Calculated properties

Calculations on Cr2AuSe4 (Fd-3m) with LDA yield a net spin moment of 0.74 Bohr magnetons per atom. Calculations on cubic Pd7Cd (Fm-3m) with PBEsol (remark: doubtful) yield a D(E) averaged from about 0.2 eV below to about 0.2 eV above EF of 1.560 states/eV per atom. Calculations on trigonal TaNb7N4 (P3m1) with r2SCAN+SOC yield a computed E_gap of 0.00 eV. With MACE-MPA-0 (machine-learned potential), we obtain for monoclinic Ni8As2P (C2/m) (biaxial ε∥ = -0.8%, (001) plane) a strain energy of 1.056 meV per atom and a mean in-plane stress (negative in compression) of -1.832 GPa.